Calculated properties

We ran hybrid DFT (HSE06) on the O_i–Sn_Ga complex in IGZO (InGaZnO4) in P2/m, no. 10 (row-ordered Ga/Zn, q = 0, S = 1/2, approximately C1 symmetry) (remark: this charge is never the stable one) and found that its net spin on all the Ga atoms is 0.00 electrons, its net spin on all the In atoms is 0.00 electrons, its net spin on all the O atoms is 1.02 electrons, its net spin on all the Sn atoms is 0.00 electrons and its net spin on all the Zn atoms is -0.01 electrons.
When a C atom (in C2H6InO3; bonded to 3 H and O) of the adsorbed product of the step O-InMe2* + O3 → O-InMe(OOOMe)* (earlier: InMe3 binds at O-H and loses Me as CH4) on α-cristobalite SiO2(101) with 4.9 single silanols per nm² (coverage 0.61 per nm²) is calculated with HSE06 ΔSCF on r2SCAN+rVV10 geometries (remark: its lab check passed, but had no case like this; the product may have lower forms), the core-level C 1s binding energy (from the vacuum level of the adsorbate-free surface, calibrated to one measured line) is 292.14 eV.
When the gas-phase reaction As(nPr)3 → AsH(nPr)2 + propene is calculated with ωB97M(2)//PBE0-D3(BJ) (remark: not checked against measurements), the activation enthalpy at 298 K (one step) is 278.0 kJ/mol.
We ran ωB97M-V//r2SCAN+rVV10 on the reaction C6H4N3* + H* → benzotriazole at a full inhibitor layer of benzotriazole (bound by benzotriazole + NH2* → C6H4N3* + NH3; 3.4 per nm²) on amorphous Si3N4 film surface with NH2 and NH site densities of 4.3 and 4.3 nm⁻², respectively (1.16 nm² of surface per supercell) (remark: r2SCAN+rVV10 missed its lab check on layers' densities and losses; its edge-sharing tetrahedra may be unusually reactive; one patch of a glass that a learned potential made; the slab has a lower form) and found that its reaction energy (to the adsorbed products) is 3.38 eV, its reaction energy (to the separated products) is 3.90 eV and its desorption energy of the gaseous product is 0.53 eV.
We ran r2SCAN+rVV10 on the reaction BH3(g) → BH2* + H* (dissociative adsorption) at two neighbouring rebonded atoms at a step's foot (bare Ge and bare Ge) on Si(001)-(2×1) with SB steps having rebonded edges and H passivation away from the reaction site (slab model with a 4.73 nm² lateral cell) and found that its zero-point correction to the reaction energy (from the separated reactants to the product) is 0.07 eV.
When the H_i–Sn_Si complex in diamond cubic silicon in Fd-3m, no. 227 (charge 0, spin 1/2, about C3v symmetry, nucleus: Si with 1 H at 1.56 Å, 3 Si at 2.34 to 2.35 Å and 1 Sn at 2.83 Å, 2.83 Å from the atom with the most spin) is calculated with hybrid DFT (HSE06) (remark: this charge is never the stable one; sensitive to the k-mesh; the isotropic part lacks core polarization), the isotropic ²⁹Si hyperfine coupling a is 4.35 MHz and the axial ²⁹Si hyperfine coupling b (A∥ = a + 2b) is 1.43 MHz.
We ran B2GP-PLYP-D3(BJ)//ωB97X-D3(BJ) on the gas-phase dissociation Ta(NtBu)(NH2)3 → Ta(NtBu)(NH2)2 + NH2 (remark: not checked against measurements) and found that its bond dissociation energy at 0 K is 4.47 eV.
When the etch step (*NH)(*O)SiF2 + HCl(g) → (*O)SiClF2···*NH2 (HCl adding across the Si-N back bond; once the site has reacted with 1 HF) on NH2/OH/NH-terminated a-Si2N2O (1.7, 3.4 and 3.4 groups/nm², respectively) (on the Si atom with Si–F (1.58, 1.60 Å), Si–O (1.62 Å) and Si–N (1.68 Å) bonds in the starting structure, 1.18 nm² per cell) is calculated with transition-state theory on rev-vdW-DF2//r2SCAN+rVV10 (remark: r2SCAN+rVV10 missed its lab check on barriers; a higher saddle may lie on the way; a lower path may exist; its edge-sharing tetrahedra may be unusually reactive; one patch of a glass that a learned potential made; one site of one small amorphous model; other bonds change too; the saddle covers only a later part of the step; the surface is metastable, as it has a lower form), the log10 of the rate of crossing the barrier in s⁻¹ (from the gas at 1 Torr, per free site, 25 °C) is 2.2, the log10 of the rate of crossing the barrier in s⁻¹ (from the gas at 1 Torr, per free site, 250 °C) is 2.0, the log10 of the rate of crossing the barrier in s⁻¹ (from the gas at 1 Torr, per free site, 600 °C) is 2.0, the log10 of the rate constant of crossing the barrier in s⁻¹ (from the start of the path, 25 °C) is 1.0, the log10 of the rate constant of crossing the barrier in s⁻¹ (from the start of the path, 250 °C) is 5.8 and the log10 of the rate constant of crossing the barrier in s⁻¹ (from the start of the path, 600 °C) is 8.4.
We ran PBEsol ΔSCF on r2SCAN+rVV10 geometries on a C atom (bonded to 2 O and C) of intact adsorbed CF3COOH on Ru(0001), with a quarter layer of O in hcp hollows (2×2) (coverage 0.99 per nm²) (remark: not checked against measurements) and found that its core-level C 1s binding-energy shift (relative to C bonded to 2 O and C in gaseous CF3COOH, after adding the adsorbate-free surface's work function) is -3.38 eV.
We ran DFT (r2SCAN) on the H_i–Al_Hf complex in m-hafnia (charge 0, C1 symmetry, atom: the defect's H, with 1 O and 1 Hf as neighbours) and found that its single-atom (Einstein) wavenumber (stiffest axis, with all other atoms held) is 3521 cm-1, its single-atom (Einstein) wavenumber (middle axis, with all other atoms held) is 954 cm-1 and its single-atom (Einstein) wavenumber (softest axis, with all other atoms held) is 551 cm-1.
When SiMe3(OMe) adsorbed on Mo(110), with half a layer of O in threefold hollows (2×1) (coverage 0.89 per nm², reacted: split into SiC3H9 (on O) and CH3O (on Mo), 1 Si-O bond opened) is calculated with vdW-DF2 (remark: not checked against measurements; other products may be lower), the reactive adsorption energy from the gas (negative if exothermic) is -1.45 eV.
We ran PBEsol on HSE06 geometries on Cl on C's site next to a vacancy of Si in 4H-SiC in P63mc (4H polytype, charge +1, spin 1, on the hexagonal site of Si and the quasi-cubic site of C, about Cs symmetry, nucleus: Si with 4 C at 1.83 to 1.91 Å, 3.18 Å from the atom with the most spin, mean of 2 alike) (remark: the isotropic part lacks core polarization) and found that its isotropic ²⁹Si hyperfine coupling a is 8.01 MHz and its axial ²⁹Si hyperfine coupling b (A∥ = a + 2b) is -0.24 MHz.
When an O atom (bonded to 2 In and 1 Ga; 3.08 Å from the defect) at interstitial H (charge -1; as H on metal; nearest metals In at 1.9 Å, In at 2.0 Å, Ga at 3.2 Å, Ga at 3.3 Å and In at 3.3 Å) in amorphous In-Ga-Zn oxide (In:Ga:Zn = 2:1:1) is calculated with LAK on r2SCAN geometries (remark: such values missed their lab check; a learned potential made the glass; usually not the lowest form at this charge), the quadrupole coupling C_Q of ¹⁷O is 5.30 MHz.